First-principles data

* HfSiO4 (space group I41/amd), vacancy of Si, in its lowest form at each charge: HSEsol (remark: a doubtful state; not checked against measurements) (-1/-4) CTL above the VBM 3.11 eV, ∂(ε(-1/-4) − E_VBM)/∂P 6 meV/GPa, pressure coefficient of the (-1/-4) transition level relative to the conduction band, as depth below the CBM 17 meV/GPa
* diamond cubic Si (space group Fd-3m), interstitial Ir, net spin 0 μB at charge +1 and 1 μB at charge 0: r2SCAN (remark: the spin is unsure; this method missed its lab check) (+1/0) CTL above the VBM 0.09 eV, (+1/0) CTL below the CBM 0.68 eV; vs experiment: Si (Fd-3m): defect level below the conduction band = 0.16 eV (for Ir, donor, interstitial, tentative assignment)